| Compound | Symmetry | System | Theory | Remark | Result |
|---|---|---|---|---|---|
| trigonal lanthanum lutetium oxide | #164 | - | PBE | doubtful: it includes the strain energy of another functional's geometry | enthalpy of formation -3.3 eV per atom |
| epsilon-iron monosilicide | - | - | SevenNet-0 (machine-learned potential) | - | average volume per atom 11 Å3/atom |
| trigonal TaSi2C3 | #156 | under uniaxial strain of +1.5% in the [0001] direction | PET-OMAD-S (machine-learned potential) | - | strain energy per atom 2.986 meV/atom; uniaxial stress (tension positive) 5.503 GPa |
| rhombohedral ordered Sn0.6Ge0.2Si0.2 | #160 | under biaxial strain of -3% in the (0001) plane, other dimensions fixed | PBE | - | average in-plane stress (σxx + σyy)/2 (tensile > 0) -3.956 GPa |